Task: estimate the r2SCAN result for an In atom (bonded to 5 O and 1 H; to 6 O without the defect; 2.22 Å from the defect) at an O vacancy holding two H (charge +2; as one H on metal and a hydroxyl; the missing O was bonded to 2 In and 1 Ga; nearest metals Ga at 1.8 Å, In at 2.3 Å, In at 2.9 Å, In at 3.7 Å and Ga at 3.7 Å) in amorphous ternary oxide containing indium and gallium in a mole ratio of 1 to 1 (remark: not checked against measurements; a learned potential made the glass; without the cell's charged background, about 0.2 eV higher per unit of positive charge; with the core hole its sign may differ).
Answer: initial-state In 1s binding-energy shift (relative to its element's mean in the defect-free film) 0.71 eV and initial-state In 1s binding-energy shift (relative to the same atom without the defect) 0.56 eV

Task: estimate the LAK on r2SCAN geometries result for a Zn atom (neighbours O at 1.95, 1.98 and 2.03 Å; H at 1.63 Å; nearest metal Zn at 3.07 Å; 1.63 Å from the defect) at an O vacancy holding one H (charge -1; as H on metal; the missing O was bonded to 1 Ga and 3 Zn; nearest metals Zn at 1.8 Å, Zn at 1.9 Å, Ga at 2.3 Å, Zn at 2.4 Å and Zn at 3.3 Å) in amorphous ternary oxide containing gallium and zinc in a mole ratio of 1 to 2 (remark: such values missed their lab check; a learned potential made the glass; metals trap two of the electrons, and in HSE06 such forms are almost never as stable as charge +1; includes a lasting rearrangement of the glass; the sign means little, as η is near 1).
Answer: quadrupole coupling C_Q of ⁶⁷Zn 16.0 MHz and field-gradient asymmetry η 0.91

Task: estimate the HSE06 on r2SCAN geometries result for an O atom (bonded to 3 Ga; 3.49 Å from the defect) at an O vacancy (charge +2; the missing O was bonded to 2 Ga; nearest metals Ga at 1.9 Å, Ga at 2.7 Å, Ga at 2.8 Å, In at 2.8 Å and Ga at 3.1 Å) in amorphous ternary oxide containing indium and gallium in a mole ratio of 1 to 2 (remark: such values missed their lab check; a learned potential made the glass).
Answer: quadrupole coupling C_Q of ¹⁷O 4.10 MHz

Task: estimate the PBEsol on HSE06 geometries result for substitutional tantalum on the titanium site (Ta_Ti) in rutile TiO2 in P42/mnm, tetragonal (charge 0, spin 1/2, about C2v symmetry, nucleus: Ti with 6 O at 2.00 to 2.03 Å, with the most spin) (remark: the defect's images may have set the spin's place).
Answer: net spin on the atom (in its Voronoi cell) 0.378 electrons

Q: What does r2SCAN+rVV10 on r2SCAN geometries give for (110) cleavage of orthorhombic HfSi2 in Cmcm, orthorhombic (C49-type, c < a < b, cut at a 0.70 Å plane spacing, symmetric Si termination) (remark: not checked against measurements; r2SCAN probably overstates the clean faces' magnetism)?
A: The rigid work of separation (both faces together, unrelaxed) is 4.64 J/m² and the peak traction (in rigid separation, estimated at r2SCAN's peak opening) is 27.2 GPa.

Q: What does r2SCAN give for an O atom (bonded to 4 In; to 3 In without the defect; 3.36 Å from the defect) at an O vacancy (charge 0; the missing O was bonded to 2 In, 1 Ga and 1 Zn; nearest metals In at 1.9 Å, Ga at 2.2 Å, Zn at 2.4 Å, In at 2.8 Å and Ga at 3.5 Å) in amorphous multicomponent oxide with In, Ga and Zn cations in a mole ratio of 2:3:1 (remark: not checked against measurements; a learned potential made the glass; with the core hole its sign may differ)?
A: The initial-state O 1s binding-energy shift (relative to its element's mean in the defect-free film) is -0.26 eV and the initial-state O 1s binding-energy shift (relative to the same atom without the defect) is 0.19 eV.

Q: What does r2SCAN+rVV10 give for α-In2Se3-type AlGaSeTe2 monolayer, atomic planes Te/Al/Se/Ga/Te from bottom to top (the polar form is the one with its fourfold metal below, lowest form kept from a search in a 1×1 cell, on the polar form's lattice, space group P3m1) (remark: not checked against measurements; the gap closes away from the polar form, so it's sensitive to the k-mesh; the polar form is unstable; only roughly relaxed, and may have returned to the polar or another known form)?
A: The energy relative to the polar form is -288.00 meV per 5-atom cell.

Task: estimate the ωB97M-V/SMD//B3LYP-D4 result for the aqueous cleavage of the Si-O bond of Si(CH2OH)(OH)2-OSiH3 (a cluster model of a low-k film or a silane's monolayer) by water (3 further explicit waters, in pure water, associative path) (remark: this method missed its lab check).
Answer: electronic energy of the reactant complex relative to the separated reactants -44.9 kJ/mol, electronic energy of the first transition state relative to the separated reactants (Si-O forms and 2 H transfers) 16.2 kJ/mol, electronic energy of the intermediate relative to the separated reactants (adduct) 10.1 kJ/mol, electronic energy of the second transition state relative to the separated reactants (Si-O breaks and H transfer) 19.3 kJ/mol and electronic energy of the product complex relative to the separated reactants -29.9 kJ/mol